{"formula": "Al", "sg": "Fm3̄m, no. 225", "case": "aluminum interstitial at an edge dislocation with Burgers vector b = 1/2⟨110⟩, Burgers vector 1/2⟨110⟩, line along ⟨112⟩, glide plane (111), one defect per 9.8 Å of line", "xc": "DFT (PBEsol)", "distance of its best site from the core's centre [Å]": 1.2, "excess Voronoi volume of its best site in the clean core [%]": 4.2}